DFT results

## free-standing (101) slab of polar orthorhombic (Pca21) HfO₂ with 8 cation layers, polar axis ∥ c, 1×2 cell (73 Å²), OH⁻ adsorption on the (+) face and H⁺ adsorption on the (−) face, 1 each per cell
one-shot HSE06 on r2SCAN+rVV10 orbitals and geometries results
remark: not checked against measurements; sensitive to the arrangement of H
ionisation energy minus that of the adsorbate-free film (taken from the bulk valence band edge, mean of both sides): -0.13 eV

## free-standing (101) slab of polar orthorhombic (Pca21) ZrO₂ with 8 cation layers, polarization along c, 2 OH⁻ adsorbed on the positive surface and 2 H⁺ on the negative surface per 37 Å² cell
one-shot HSE06 on r2SCAN+rVV10 orbitals and geometries results
remark: not checked against measurements; it may have no barrier to the lower form; sensitive to the arrangement of H; only metastable
ionisation energy minus that of the adsorbate-free film (taken from the bulk valence band edge, mean of both sides): -1.23 eV

## free-standing (111) slab of polar orthorhombic (Pca21) Hf₀.₅Zr₀.₅O₂ with 5 cation layers, polar axis c, Hf and Zr in alternate planes, at +3% biaxial strain, with 1 × (OH⁻ added on the positive face and H⁺ added on the negative face) per 48 Å² cell
one-shot HSE06 on r2SCAN+rVV10 orbitals and geometries results
remark: not checked against measurements; sensitive to the arrangement of H
ionisation energy minus that of the adsorbate-free film (taken from the bulk valence band edge, mean of both sides): -0.44 eV